* bare β-Ga$_{2}$O$_{3}$ (010) surface, surface O atom (bonded to Ga, and to Si of the adsorbate; 0.7 Å above the adsorbate-free surface's top heavy atom) beside reacted SiF4 (split into F3Si (on Ga and O) and F (on Ga)), adsorbed at a surface density of 0.73 × 10¹⁴ per cm²: PBEsol ΔSCF on r2SCAN+rVV10 geometries (remark: its lab check passed, but had no case like this; the surface is metastable, as it has a lower form; other products may be lower) core-level O 1s binding energy (from the vacuum level of the adsorbate-free surface, calibrated to one measured line) 538.03 eV, core-level O 1s binding-energy shift (relative to the substrate's own line) 1.60 eV
* bare Mo(110), band of the skeletal bend at Si bonded to three F and Mo (mixed with the Mo-F stretch of F bonded to Mo and Si; the higher in wavenumber of 2 such; one mode per cell) at the reacting site before the step F* + SiF3* → SiF4 (earlier: SiF4 dissociates at its bond to F), 1.1 nm² cell: r2SCAN+rVV10 (remark: such values missed their lab check in r2SCAN+rVV10) harmonic wavenumber 437 cm-1
* gaseous Co(acac)(C4H6)⁻, quartet, anion of: (acetylacetonato)(butadiene)cobalt: ωB97X-D3(BJ) (remark: a ground state's spin is unsure) Hirshfeld charge on the Co atom 0.25 e, Hirshfeld charge on the acetylacetonato ligand -0.46 e, Hirshfeld charge on the butadiene ligand -0.79 e, Hirshfeld spin population on the Co atom 2.56, Hirshfeld spin population on the acetylacetonato ligand 0.10, Hirshfeld spin population on the butadiene ligand 0.34
* hafnium(IV) oxide (space group #29), N$_\text{O}$–C$_\text{O}$ complex, charge 0, spin 1/2, on the O site with 4 Hf at a mean 2.18 Å and the O site with 4 Hf at a mean 2.18 Å, about C1 symmetry, nucleus: Hf with 6 O at 2.02 to 2.25 Å and 1 N at 2.53 Å, 3.6 Å from the atom with the most spin: DD-PBE0 on HSE06 geometries (remark: the electron may be partly the host's own) net spin on the atom (in its Voronoi cell) 0.022 electrons